unsupported (111) nanosheet comprising 6 cationic layers of m-HfO2 (P21/c), clean film with 2 Y on the Hf sublattice and 1 O vacancy per cell (A = 49 Å²), Y in the second-outermost cation layer | r²SCAN+rVV10 (remark: not checked against measurements) | solution energy E_sol with respect to C-type Y2O3 and monoclinic HfO2 0.186 eV per Y | Δ(E_vac,near − E_vac,far) on doping (faces near to and far from the dopants) -0.83 eV